Simulation summary

When an ordered monolayer of the sulfonic acid C12H26O3S (R-SO3H → RSO3* + ½ H2, R = dodecyl) on bare (111)-oriented nickel surface (4.81 molecules/nm², 1 per cell) is calculated with rev-vdW-DF2 (remark: not checked against measurements), the monolayer formation energy per molecule from the uncoated substrate and the vapor (negative values favorable) is -2.00 eV, the ΔE_rxn per unit area (vs uncoated surface + gas, negative if exothermic) is -9.6 eV/nm² and the work function of the bare surface is 5.36 eV.
We ran harmonic transition-state theory on optB88-vdW//rev-vdW-DF2 on cleavage of hydrogen from surface-bound CH3NH, with CH2NH and H both staying adsorbed, on Ni2Al3(10-11) terminated by aluminum (remark: the same calculation in rev-vdW-DF2 missed its lab check on barriers; the barrier may be too low, as DFT didn't follow the whole path) and found that its log10 of the forward rate constant in s⁻¹ at 200 °C is 0.4, its log10 of the forward rate constant in s⁻¹ at 300 °C is 2.6, its log10 of the forward rate constant in s⁻¹ at 400 °C is 4.2 and its common logarithm of the rate constant of the back reaction in s⁻¹ per site, at 300 °C and unit coverages is 1.6.
When an In atom (neighbours O at 2.08, 2.08, 2.09 and 2.41 Å; H at 1.71 Å; nearest metal Zn at 2.84 Å; 1.71 Å from the defect) at an O vacancy with one H 3.3 Å away (charge -1; as H on metal; the missing O was bonded to 2 In and 2 Zn; the metals nearest to the vacant site are In at 1.6 Å, Zn at 1.8 Å, Zn at 2.0 Å, Zn at 2.3 Å and Zn at 3.6 Å) in amorphous In-Ga-Zn oxide (In:Ga:Zn = 5:1:6) is calculated with r2SCAN (remark: such values missed their lab check, which had only other elements; a learned potential made the glass; it may ionize in a larger cell; metals trap two of the electrons, and in HSE06 such forms are almost never as stable as charge +1; the sign means little, as η is near 1), the ¹¹⁵In C_Q is -244 MHz and the EFG asymmetry parameter η is 0.94.
When a single Sb adatom on W(211) is calculated with transition-state theory on RPBE with PBEsol's prefactor (remark: the same calculation in r2SCAN+rVV10 missed its lab check on barriers), the single-path hopping rate in the most favourable direction at 25 °C is 1.3e+06 s⁻¹, the single-path hopping rate in the most favourable direction at 100 °C is 2.2e+07 s⁻¹, the single-path hopping rate in the most favourable direction at 250 °C is 5.3e+08 s⁻¹ and the single-path hopping rate in the most favourable direction at 400 °C is 3.2e+09 s⁻¹.
We ran HSE06 on r²SCAN geometries on Be interstitial at a threading edge dislocation in AlN in P6_3mc, hexagonal (Burgers vector 1/3⟨11-20⟩, line along [0001], glide plane (1-100), core structure: 4 ring, one defect per 10.0 Å of line) (remark: not checked against measurements) and found that its charge transition level ε(+1/0) in the bulk, relative to the VBM is 4.36 eV.
We ran r2SCAN on an In atom (with a share of the trapped electrons; neighbours O at 2.12, 2.19, 2.23 and 2.30 Å; nearest metal In at 2.84 Å; 4.78 Å from the defect) at an O vacancy holding one H (charge -1; as H on metal; the missing O was bonded to 4 In; nearest metals In at 2.0 Å, In at 2.2 Å, In at 2.3 Å, In at 2.6 Å and Zn at 3.5 Å) in amorphous InZnO_x (In/Zn = 2/1) (remark: such values missed their lab check, which had only other elements; a learned potential made the glass; it may ionize in a larger cell; metals trap two of the electrons, and in HSE06 such forms are almost never as stable as charge +1) and found that its ¹¹⁵In C_Q is -208 MHz and its EFG asymmetry parameter η is 0.08.
When an ordered monolayer of the amine C6H7N (R-NH2 → RNH2*, R = phenyl) on clean α-Al2O3(1-102) surface is calculated with rev-vdW-DF2 (remark: not checked against measurements; a small difference, which magnifies errors), the incremental reaction energy per added molecule (2.74 → 4.11 nm⁻², negative if exothermic) is -1.7 eV.
We ran r²SCAN+rVV10 on the point defect Ba_Al in GaAlSb2 in P-4m2, tetragonal (ordered phase of the alloy) and found that its Bader charge on Ba for defect charge state q = 0 is 1.27 e and its Bader charge on Ba for defect charge state q = -1 is 1.25 e.
When the reaction Zr* + PEt3(g) → Zr(PEt3)* at a top Zr atom (originally bonded to 6 F) on (100)-oriented β-ZrF4 surface (simulation cell with a 1.54 nm² cross-section parallel to the surface) is calculated with ωB97M-V//r²SCAN+rVV10 (remark: not checked against measurements), the ligand uptake energy (negative = exothermic) is -1.83 eV.
We ran G0W0@ωB97X-D3(BJ)//ωB97X-D3(BJ) on gaseous Mo(acac)3 (name: tris(acetylacetonato)molybdenum) (remark: not checked against measurements) and found that its E_B of occupied level 1 (numbered from the HOMO, degenerate levels grouped) is 6.6 eV, its E_B of occupied level 2 (numbered from the HOMO, degenerate levels grouped) is 6.9 eV, its E_B of occupied level 3 (numbered from the HOMO, degenerate levels grouped) is 8.4 eV, its E_B of occupied level 4 (numbered from the HOMO, degenerate levels grouped) is 8.7 eV, its E_B of occupied level 5 (numbered from the HOMO, degenerate levels grouped) is 9.5 eV and its E_B of occupied level 6 (numbered from the HOMO, degenerate levels grouped) is 9.9 eV.
When the Sn_Si-F_i associate in diamond cubic Si in Fd-3m, cubic (spin magnetic moments of 0 and 1 μB in charge states +1 and 0, respectively, metastable in charge state +1) is calculated with HISS (remark: it has rearranged away from the named sites; one charge is never the lowest (negative U); the pair isn't bound at some charges; from an extrapolated curve; such values missed their lab check), the E_rel (q = 0, from the q = +1 geometry) is 0.10 eV and the Huang–Rhys factor on the q = 0 potential energy surface, starting from the q = +1 structure is 8.7.
When the point defect Na_In in zinc-blende InP in F-43m, cubic (charge -1, spin 1/2, about C3v symmetry, nucleus: In with 4 P at 2.55 to 2.56 Å, 4.52 Å from the atom with the most spin, mean of 3 alike) is calculated with HSE06 (remark: the isotropic part lacks core polarization), the ¹¹⁵In HFC tensor principal value closest to zero is -14.6 MHz, the A(¹¹⁵In) principal value (second largest in magnitude) is -14.9 MHz and the A(¹¹⁵In) principal value (largest in magnitude) is -16.0 MHz.